Computed values

We ran vdW-DF-cx on Zr4Si3Ge5 in Cm (remark: doubtful: it includes the strain energy of another functional's geometry) and found that its energy relative to the composition-weighted average of ZrSi₂ and ZrGe₂ in their Cmcm forms is 18.74 meV per atom.